Compound & Space group & Case & Functional & γ$_{surf}$ [J/m^2] \\
\hline
Gd$_3$CuO$_6$ & P$\bar{1}$, triclinic & (110) surface & r2SCAN & 0.91 \\